DFT results

surface reaction HCN(a) → CH(a) + N(a) on the Si termination of tetragonal WSi2(112) in the presence of 12.1 preadsorbed N atoms per nm², surface cell area 1.24 nm² | rev-vdW-DF2 (remark: this method missed its lab check on clean surfaces' barriers; the surface itself rearranges; the layer rearranges into a higher form than its reference, and a lower one may exist; the layer has a lower arrangement that the search missed; the barrier may be too high, as the path starts above the reactants' lowest state; the saddle has no imaginary mode on a rigid slab; counts from the reactant's rearranged layer; the top may be too high, as its layer is in a higher form than the reactant's; may include a further rebuilding of the surface; a lower path, on which other bonds change too, may exist; the barrier may be too low, as DFT didn't follow the whole path) | reverse activation barrier from the separately adsorbed products 2.24 eV
reaction HCl* → Cl* + H* on Ru/Si-terminated CsCl-type RuSi(110) precovered with 3.1 Cl per nm², surface cell area 0.97 nm² | rev-vdW-DF2 (remark: this method missed its lab check on clean surfaces' barriers) | reverse activation barrier from the separately adsorbed products 0.99 eV | E_TS(covered) − E_TS(clean), both relative to the gas phase 0.00 eV